Computed values

formula	symmetry	theory	density of states within about 0.2 eV of the Fermi level [states/eV per atom]	mean Fermi velocity [10⁵ m/s]
LiRhNiIn	F-43m	r2SCAN	0.387	5.498